Task: estimate the M05 result for tribarium silicate (space group P-43m).
Answer: calculated direct gap Eg,dir 5.564 eV

Task: estimate the SevenNet-l3i5 (machine-learned potential) result for Al4YMg (space group Immm) (remark: without LO-TO splitting).
Answer: highest optical phonon frequency at Γ 345 cm-1

Task: estimate the optPBE-vdW result for YLu3S8 (space group P1).
Answer: mean atomic volume 22 A^3/atom

Q: What does AM05 give for Mn2Mg2SeTe3 (space group P-4m2) (on the lattice of Mg2Zn2SeTe3)?
A: The magnetic moment is 1.2 μB/atom.

Task: estimate the DFT-HSE06 result for InCuLa (space group P63/mmc).
Answer: formation enthalpy -0.4 eV atom⁻¹

Q: What does DFT-PBEsol give for RuNb5 (space group P4/mmm) (-0.8% uniaxial strain along [100])?
A: The electronic density of states near the Fermi level (within about 0.2 eV) is 0.770 states/eV per atom, the elastic strain energy is 0.676 meV atom⁻¹ and the uniaxial tensile stress (negative in compression) is -1.547 GPa.

Task: estimate the DFT-HSE06 result for PtTa (space group P4/nmm) (+3% biaxial strain in the (100) plane, other dimensions held).
Answer: calculated band gap Eg 0.0 eV
As measured, unstrained PtTa (phase not stated) has a band gap of 0 eV (a metal, no gap).

Task: estimate the PET-OMat-S (machine-learned potential) result for Al2CuZr2 (space group P4/mbm) (remark: doubtful: the cell is unstable against strain in DFT).
Answer: single-crystal elastic constant C44 103.0 GPa and ν (Hill average) 0.281

Q: What does DFT-PBEsol give for AlNiCuMg (space group F-43m) (remark: without LO-TO splitting)?
A: The highest optical phonon frequency at Γ is 327 cm-1.

Q: What does GW (G₀W₀@HSE06) give for IrNaS2 (space group P-3m1)?
A: The calculated direct gap Eg,dir is 2.556 eV.

Q: What does DFT-PBEsol give for NiTa (space group P4/nmm)?
A: The mean atomic volume is 14 A^3/atom.

Q: What does vdW-DF give for BiSbSTeSe (space group Cm) (+2% biaxial strain in the (100) plane)?
A: The mean atomic volume is 34 A^3/atom.

Task: estimate the DFT-PBEsol result for TiSi4C5 (space group Imm2).
Answer: elastic-constant Debye temperature TD 886.7 K

Task: estimate the DFT-HSE06 result for bcc barium (-3% biaxial strain in the (001) plane).
Answer: electronic density of states near the Fermi level (within about 0.2 eV) 1.108 states/eV per atom, Fermi velocity averaged over the Fermi surface 3.981 10⁵ m/s, elastic strain energy 3.218 meV atom⁻¹ and average of the two in-plane principal stresses (tension taken as positive) -0.249 GPa

Q: What does TM give for TiMo2CN2 (space group Cm)?
A: The mean atomic volume is 10 A^3/atom.

Task: estimate the PET-OMat-S (machine-learned potential) result for Cd4MgTe2Se3 (space group P1) (remark: without LO-TO splitting).
Answer: highest optical phonon frequency at Γ 266 cm-1